Within HSE, La3CePt16In4 (space group P-43m, no. 215) (remark: doubtful: it includes the strain energy of another functional's geometry) is found to have an enthalpy of mixing ΔH_mix from the F-43m end members CePt4In and LaPt4In of 2.100 meV atom⁻¹.